First-principles data

cubic calcium titanium trioxide in Pm-3m, neutral O monovacancy (V_O), 40-site supercell, all Δμ = 0 relative to the elemental phases; SevenNet-0 (machine-learned potential); formation energy 4.72 eV